Cu2GeS3 in No. 44, F_S center (next to 2 Cu and 2 Ge), 1 of 15 replaced by vdW-DF3-opt1 → electronic DOS in a window of about ±0.4 eV centered on the Fermi energy 0.264 states/eV per atom